DFT results

We ran Boltzmann equation in PET-OMat, on a structure that the potential relaxed and DFT didn't on Tm3Au3Sb4 in #220 (temperature: 300) and found that its direction-averaged lattice thermal conductivity at room temperature from the phonon BTE with a machine-learning interatomic potential is 0.94 W m⁻¹ K⁻¹, its BTE-calculated κ_latt in the direction of easiest heat flow at room temperature (ML interatomic potential) is 0.94 W m⁻¹ K⁻¹, its Boltzmann-transport lattice thermal conductivity κ_l along the poorest-conducting direction at room temperature from a machine-learned force field is 0.94 W m⁻¹ K⁻¹, its anisotropy factor κ_lat(max)/κ_lat(min) at room temperature from the BTE with MLIP force constants is 1.00, its direction-averaged LTC in the isotopically pure limit at room temperature (MLP-based phonon BTE) is 0.94 W m⁻¹ K⁻¹ and its mean relative phonon linewidth at room temperature (BTE, machine-learning potential) is 2.15 %.
We ran Boltzmann equation in PET-MAD, on a structure that the potential relaxed and DFT didn't on wolframite-type indium niobate (temperature: 300) and found that its direction-averaged lattice thermal conductivity at room temperature from the phonon BTE with a machine-learning interatomic potential is 9.27 W m⁻¹ K⁻¹, its BTE-calculated κ_latt in the direction of easiest heat flow at room temperature (ML interatomic potential) is 12.64 W m⁻¹ K⁻¹, its Boltzmann-transport lattice thermal conductivity κ_l along the poorest-conducting direction at room temperature from a machine-learned force field is 6.27 W m⁻¹ K⁻¹, its anisotropy factor κ_lat(max)/κ_lat(min) at room temperature from the BTE with MLIP force constants is 2.02, its direction-averaged LTC in the isotopically pure limit at room temperature (MLP-based phonon BTE) is 9.28 W m⁻¹ K⁻¹ and its mean relative phonon linewidth at room temperature (BTE, machine-learning potential) is 1.86 %.